Calculated properties

Q: What does GGA-PBEsol give for the Mg2Cu3Be (10-10) surface (P6_3/mmc, no. 194)?
A: The specific surface energy is 1.49 J m-2.

Q: What does r²SCAN give for TiVRe10N6 (P-6m2, no. 187)?
A: The bulk modulus is 395 GPa.

Task: estimate the r2SCAN+rVV10 result for LaInSe2 (R-3m).
Answer: shear modulus of elasticity 20 GPa and Young modulus 50 GPa

Task: estimate the r²SCAN result for LiTeOF5 (P1, no. 1).
Answer: shear modulus of elasticity 14 GPa and Young modulus 34 GPa

Q: What does HSE give for LiCd2Al5Te10 (P1, no. 1)?
A: The calculated energy band gap is 2.65 eV.

Task: estimate the r2SCAN+rVV10 result for a neutral vacancy on the sulfur sublattice in Ba4LaAsS4 (I4/m, no. 87).
Answer: change in net magnetic moment per vacancy 1.01 Bohr magnetons

Task: estimate the r²SCAN result for the (031) surface of YRhMoO6 (P21/c).
Answer: NH3 adsorption energy at a metal or metalloid cation site -2.16 eV

Q: What does r2SCAN+rVV10 give for In3Se4 (P-3m1, no. 164)?
A: The shear modulus of elasticity is 26 GPa and the Young modulus is 66 GPa.